First-principles data

Be2CaB2O6 (P1, #1) by AFQMC on cohesion (against r2SCAN) -> AFQMC correction to the cohesive energy -0.10 eV atom⁻¹
BeKSb (P-6m2, #187) by AFQMC on cohesion (against r2SCAN) -> AFQMC correction to the cohesive energy -0.01 eV atom⁻¹
InCs3H6 (R-3m, #166) by AFQMC on cohesion (against r2SCAN) -> AFQMC correction to the cohesive energy 0.01 eV atom⁻¹
dolomite-type SrMgC2O6 by AFQMC on cohesion (against r2SCAN) -> AFQMC correction to the cohesive energy -0.08 eV atom⁻¹
beta-strontium carbodiimide by AFQMC on cohesion (against r2SCAN) -> AFQMC correction to the cohesive energy -0.09 eV atom⁻¹
PbFCl-type CaHCl (P4/nmm) by AFQMC on cohesion (against r2SCAN+rVV10) -> AFQMC correction to the cohesive energy -0.18 eV atom⁻¹
PbGe2O6 (P-31m) by AFQMC on cohesion (against r2SCAN) -> AFQMC correction to the cohesive energy 0.08 eV atom⁻¹
BaCdH4 (I41/a) by AFQMC on cohesion (against r2SCAN) -> AFQMC correction to the cohesive energy -0.04 eV atom⁻¹